Formula	System	Theory	Remark	Result
α-cristobalite SiO₂(101) with 4.9 Q3 silanols (single Si-OH) per nm²	reaction O-VOCl2* + NH3 → O-VOCl(NH2)* + HCl (co-reactant's ligand exchange; following O-H* + VOCl3 → O-VOCl2* + HCl; the grafted V is bonded to one O of the surface), surface cell area 1.63 nm²	r²SCAN+rVV10	this method missed its lab check on barriers	activation barrier (from the adsorbed state) 1.17 eV; transition-state energy (relative to the separated reactants) 0.24 eV; reverse barrier (from the adsorbed products) 0.18 eV; overall barrier (largest rise from any state to a later one, desorption included) 1.51 eV
hydroxylated α-Al₂O₃(0001), with 15.3 bridging OH per nm²	reaction O-H* + ZrI4 → O-ZrI3* + HI (first ligand exchange), 1.37 nm² surface cell	rev-vdW-DF2//r²SCAN+rVV10	r2SCAN+rVV10 missed its lab check on barriers; a higher saddle may lie on the way; a lower path may exist	activation barrier (from the adsorbed state) 1.67 eV; transition-state energy (relative to the separated reactants) -0.98 eV; reverse barrier (from the adsorbed products) 0.75 eV
OH- and H-passivated Si(100)-2×1 with one of each per dimer, lined up on opposite sides of the dimer row	reaction O-H* + Ta(NMe2)5 → O-Ta(NMe2)4* + HNMe2 (first ligand exchange), 1.18 nm² surface cell	rev-vdW-DF2//r²SCAN+rVV10	r2SCAN+rVV10 missed its lab check on barriers	activation barrier (from the adsorbed state) 0.03 eV; transition-state energy (relative to the separated reactants) -0.82 eV; reverse barrier (from the adsorbed products) 1.37 eV; overall barrier (largest rise from any state to a later one, desorption included) 0.93 eV
Ge(111), with one F on each top Ge atom	etch step (*Ge)2GeF2 + H(g) → (*Ge)GeHF2 + *Ge• (H• breaking the Ge-Ge back bond; once the site has reacted with 1 F2), 1.25 nm² cell	r²SCAN+rVV10	this method missed its lab check on barriers; an adsorbed atom starts beneath the surface; for an etchant aimed at that atom, though a free one may go elsewhere; no saddle was found; semilocal DFT tends to lower or remove radicals' barriers	activation barrier (from the start of the path) 0.00 eV
β-phase Si₃N₄ (0001) surface functionalized with NH₂ at 6.0 groups/nm² and NH at 6.0 groups/nm²	etch step (*N)2(*NH)Si(CH3) + H2O(g) → (*N)2(*NH)Si(OH) + CH4(g) (H2O replacing CH3), 1.50 nm² supercell	rev-vdW-DF2//r²SCAN+rVV10	r2SCAN+rVV10 missed its lab check on barriers; a lower path may exist; the saddle may be that of another motion	activation barrier (from the adsorbed state) 2.78 eV; transition-state energy (relative to the separated reactants) 2.31 eV; reverse barrier (from the adsorbed products) 3.94 eV